DFT results

When the (010) surface of FeCo5Al6 (Cmmm) (6.0 Å film) is calculated with hybrid DFT (HSE06) (remark: doubtful: it includes the strain energy of another functional's geometry), the specific surface energy is 1.71 J m⁻².